Computed values

Within r2SCAN, ScMoFe4 [#216] is found to have a volume-normalized absorption cross section of a small nanosphere in water (400–700 nm) of 12 μm²/μm³ and a volume-normalized absorption cross section of a small nanosphere in water (700–1350 nm) of 2.9 μm²/μm³. Within r2SCAN, ScRh6SiP3 [P-6] is found to have a principal component of the electric field gradient at the phosphorus site of 3.97 ×10²¹ V/m² and an asymmetry parameter of the electric field gradient at P of 0.78. Ba3Yb2O5Cl2 [I4/mmm] was studied in r2SCAN, where its maximum spin moment within an atomic sphere equals 0.92 Bohr magnetons. Cs3AgMn2Br9 [P-3m1] was studied in r2SCAN+U+rVV10, where its average volume per atom equals 30.9 Å³/atom. Within r2SCAN+rVV10, NbSeS [P-3m1] is found to have a hyperbolic bandwidth of 0.00 eV and a mean imaginary part of the interband dielectric function from 800 to 2500 nm of 2.7. Within r2SCAN, Ca2MgAu3Ga4 [#115] is found to have a Fermi-level density of states g(E_F) in the presence of SOC of 0.45 per eV per atom. Within r2SCAN, ScMg4Hf [#123] is found to have an average volume per atom of 22.3 Å³/atom. Within r2SCAN+rVV10, HfZrBiSb [P-3m1] is found to have a reflectance (λ = 450 nm) of 47 %, a reflectance (λ = 550 nm) of 45 %, a reflectance (λ = 633 nm) of 48 % and a reflectance (λ = 650 nm) of 49 %. MnPd5Ga [#123] was studied in r2SCAN, where its closest Pd–Ga contact distance equals 2.50 Å, its closest Mn–Pd contact distance equals 2.76 Å and its shortest Pd–Pd distance equals 2.76 Å. Within r2SCAN, AgCd2ZnF8 [P-1] is found to have a magnetic moment per atom of 0.00 μB per atom. Cs2YGaBr6 [#14] was studied in r2SCAN+rVV10, where its average volume per atom equals 37.1 Å³/atom. Rb2MoAs2O9 [P-1] was studied in r2SCAN, where its conduction-band effective mass equals 4.50 m₀.